Formula & Space group & Method & Remark & Bulk modulus [GPa] \\
\hline
tetragonal Y5Cu4Ga & P4/mmm, no. 123 & PET-MAD-S 1.6 (machine-learned potential) & - & 68 \\
tetragonal Cs2SnCl4I2 & I4/mmm, no. 139 & BEEF-vdW & - & 10 \\
monoclinic ZrV2Te4 & C2/m, no. 12 & PET-OMat-S (machine-learned potential) & not the ground state & 46 \\
BaCa2Zn2MgCd & R3m & PET-OMAD-S (machine-learned potential) & - & 23 \\
orthorhombic CuPdNi2Al2 & Amm2, no. 38 & MACE-MPA-0 (machine-learned potential) & - & 148 \\
tetragonal Fe4IrCoSi2 & P-4m2, no. 115 & r²SCAN & - & 227 \\
cubic Cu3IrIn8 & Pm-3m, no. 221 & PET-OMat-S (machine-learned potential) & - & 60 \\
NbPt2 & Immm & MACE-MPA-0 (machine-learned potential) & - & 246 \\